Cd₂Mg₂Te₅Zn (I-4m2), substitutional indium impurity at the cadmium site, 25% In / SOGGA11-X / computed gap between filled and empty levels 0.000 eV
As₂CuMg₂O₈ (P-1), neutral helium in an interstitial position, 26-atom cell / DD-r2SCANH / computed widest gap near the Fermi level 6.148 eV / computed gap between filled and empty levels 6.148 eV / net spin moment of the cell 2 μB / largest spin moment on one atom 0.815 μB
Ag₂AlGaSSe₃ (P1) / HSEsol / computed band gap 1.96 eV
La₂N₂Ni (I4/mmm), neutral nickel on the nitrogen site, 25-atom cell, from the pure elements / DFT-r2SCAN / defect formation energy 4.43 eV
Cu₃Sn (P6₃/mmc), substitutional tantalum impurity at the tin site, 1 in 6 / PET-OMAD-S (machine-learned potential) / substitution energy 1.17 eV
Hf₃MoRu₂ (P4/mmm) / DFT-r2SCAN / lattice constant a 3.239 Å / lattice constant c 9.882 Å / density 13.36 g/cm³ / mean distance to the nearest neighbour 2.812 Å / shortest distance between two atoms 2.794 Å
Nb₂PdSe₆ (C2/m) / HSE06+D3(BJ) (remark: doubtful: it includes the strain energy of another functional's geometry) / energy of formation -0.80 eV/atom
chalcopyrite AgInTe₂, substitutional zinc impurity at the indium site, 1 in 8 / r2SCAN+rVV10 (remark: doubtful) / substitution energy 0.43 eV
MgSc4Zr (P4/mmm) / WC / density of states within about 0.2 eV of the Fermi level 1.529 states/eV per atom
BaO₃RhSr (C2/m), (100) face, 19.6 Å film / HSE12s / density of states within about 0.2 eV of the Fermi level 0.248 states/eV per atom
N2S3Cl2 (P21), sheet, 3 layers / HSE03 (remark: doubtful) / electron affinity 4.15 eV
body-centered cubic Au, substitutional calcium dopant, 1 in 32 / r2SCAN+SOC / density of states within about 0.4 eV of the Fermi level 0.281 states/eV per atom
AlAs₂B₂P (Imm2), (100) face, 8.8 Å film / DFT-PBEsol / ionization energy 5.42 eV
PtSSe (Pm), nanosheet, 2 layers / r2SCAN+D3(BJ) / ionization energy 5.57 eV
Co₄FeMnNi₄ (Pmm2) / HISS (remark: doubtful: the cell isn't fully relaxed) / net moment 1.93 μB/atom
Mg2Ge (P4/nmm), Cd substituting for Mg (12-fold site), 1 in 16 / PET-MAD-S 1.6 (machine-learned potential) / substitution energy 0.53 eV
GaSe (P-6m2), C substituting for Se (site 1 of 2), 1 in 16 / r2SCAN+D3(BJ) (remark: doubtful) / substitution energy 4.17 eV
TaNbAgS4, neutral Nb vacancy in a sheet, 28-atom cell / DFT-PBEsol (remark: doubtful) / work function 5.93 eV
Hg₂MgTe₃ (Imm2), (010) face, 13.8 Å film / DFT (LDA) / ionization energy 5.48 eV
B₆Y (Pm-3m), substitutional scandium impurity at the yttrium site, 1 in 4 / DFT-PBEsol / lattice constant a 4.078 Å / mean distance from the doped site to its 24 nearest neighbours 3.051 Å / change in volume per atom 0.184 %
YCu4Ga2 (I4/mmm) / DFT-r2SCAN (remark: doubtful) / reflectance at 589 nm 52.87 % / refractive index at 589 nm 3.391
Zr3Ti3GeSi2 (P-62m), (10-10) surface, 6.1 Å film / DFT-PBEsol / work function 3.75 eV
Ba₂IrO₆ (Fm-3m), (110) face, 8.6 Å film / SevenNet-l3i5 (machine-learned potential) / surface energy 0.31 J/m2
Ag₂In (Pnma), (010) face, 8.4 Å film / DFT (LDA) (remark: doubtful) / density of states within about 0.2 eV of the Fermi level 0.311 states/eV per atom